Computed values

When the As_N defect in 2H-aluminum nitride (uncharged) is calculated with DFT-r2SCAN, the off-centre shift of arsenic relative to the lattice site is 0.05 Å.